DFT results

Within HSE06 on r2SCAN geometries, an O atom (bonded to 1 In, 2 Ga and 1 Zn; 3.74 Å from the defect) at an O vacancy holding one H (charge -1; as H on metal; the missing O was bonded to 3 In; nearest metals In at 1.6 Å, In at 2.1 Å, In at 2.2 Å, Ga at 2.9 Å and Ga at 3.5 Å) in a-InGaZnO4 (cooling rate 3 K/ps) (remark: such values missed their lab check; a learned potential made the glass; metals trap two of the electrons, and in HSE06 such forms are almost never as stable as charge +1) is found to have a C_Q (e²qQ/h) of ¹⁷O of -2.19 MHz.